{"formula": "sodium- and yttrium-codoped wurtzite ZnO, with 8.33% and 8.33% of cation sites occupied, respectively", "case": "no applied stress, one SQS realization with cell contents Zn40Na4Y4O48", "xc": "DFT-PBEsol", "remark": "not checked against measurements", "electromechanical coupling factor kt² [%]": 11.8}
{"formula": "gadolinium and tantalum co-doped HfO2, antipolar orthorhombic phase (Pbca), at 6.25% and 6.25% of cation sites, respectively", "case": "no applied stress, one SQS realization with cell contents Hf28Gd2Ta2O64", "xc": "r2SCAN+rVV10", "effective coordination number of gadolinium": 6.8, "average length of bonds to Gd [Å]": 2.288, "effective coordination number of hafnium": 6.8, "average length of bonds to Hf [Å]": 2.134, "effective coordination number of tantalum": 6.8, "average length of bonds to Ta [Å]": 2.052}
{"formula": "reaction Rh(cod)Cp(g) + 1/2 CH3OH(g) → Rh(s) + cod(g) + CpH(g) + 1/2 HCHO(g)", "case": "cod: 1,5-cyclooctadiene", "xc": "ωB97M(2) with measured sublimation enthalpies", "remark": "the same calculation in ωB97M-V missed its lab check", "enthalpy of reaction at 298 K [eV]": 1.08}
{"formula": "nitrided GeO2/Ge(001)", "case": "Ge atom (bonded to 1 H at 1.52 Å and 3 Ge at 2.41 to 2.44 Å; 0.9 Å into the Ge from the interface) in a stack", "xc": "hybrid DFT (HSE06)", "remark": "one small model of the interface", "ground-state IAO charge of Ge [e]": 0.01}